Calculated properties

* prereaction complex for the ligand exchange IrH2F4(g) + SiH4(g) → IrH3F3(g) + SiH3F(g), doublet: ωB97X-D3(BJ) distance between the Ir and F atoms whose bond is broken in the reaction 2.10 Å, Mayer bond order (MBO) of the Ir–F bond cleaved during the reaction 0.32, distance between the Si and H atoms whose bond is broken in the reaction 1.57 Å, Mayer bond order (MBO) of the Si–H bond cleaved during the reaction 0.71, r(Ir–H) for the bond made in the reaction 3.53 Å, Mayer bond order for the iridium–hydrogen bond established in the course of the reaction 0.00